Q: What does r²SCAN give for RhPt6Au in C2/m?
A: The mean Bader charge (Rh) is 0.33 e, the mean Bader charge (Pt) is -0.06 e and the mean Bader charge (Au) is 0.03 e.

Task: estimate the r2SCAN+rVV10 result for Ba₂Rh₃Bi₅ in Ibam, No. 72.
Answer: mean Bader charge (Ba) 1.23 e, mean Bader charge (Rh) -0.71 e and mean Bader charge (Bi) -0.07 e

Q: What does r²SCAN give for La₂MoO₆ in I4̄2m, No. 121?
A: The mean Bader charge (La) is 2.18 e, the mean Bader charge (Mo) is 2.73 e and the mean Bader charge (O) is -1.18 e.

Task: estimate the r²SCAN result for ZrZn₂Ga in P4/mmm, No. 123.
Answer: mean Bader charge (Zr) 1.32 e, mean Bader charge (Zn) -0.36 e and mean Bader charge (Ga) -0.61 e

Q: What does r²SCAN give for La₂RhIr₃ in R3̄m, No. 166?
A: The mean Bader charge (La) is 1.46 e, the mean Bader charge (Rh) is -0.51 e and the mean Bader charge (Ir) is -0.80 e.

Task: estimate the r²SCAN result for ScZr₅Ga₃ in P6₃/mcm, No. 193.
Answer: mean Bader charge (Sc) 1.14 e, mean Bader charge (Zr) 0.79 e and mean Bader charge (Ga) -1.70 e

Q: What does r²SCAN give for Ba₂AuGa₄Al₃ in P4̄m2, No. 115?
A: The mean Bader charge (Ba) is 1.19 e, the mean Bader charge (Au) is -1.02 e, the mean Bader charge (Ga) is -0.89 e and the mean Bader charge (Al) is 0.73 e.

Q: What does r²SCAN give for WCrCoIr in Pmmm?
A: The mean Bader charge (W) is 0.65 e, the mean Bader charge (Cr) is 0.76 e, the mean Bader charge (Co) is -0.16 e and the mean Bader charge (Ir) is -1.24 e.